{"formula": "scandium titanium nitride (ScTiN)", "sg": "C2/m", "xc": "DFT (r2SCAN)", "density ρ [g/cm³]": 4.21, "cohesion energy [eV per atom]": 5.90, "electronic density of states at the Fermi level N(EF) [per eV per atom]": 0.366}